crystal; space group; system; functional; remark; result
Sb2S3; Fdd2; -; PBEsol; -; lowest optical phonon at the zone centre (negative if imaginary) -66.31 cm⁻¹
Sn4PbGeSi2; Cm; +3% biaxial strain in the (001) plane, other dimensions held; r2SCAN; without LO-TO splitting; highest zone-center phonon frequency 338 cm-1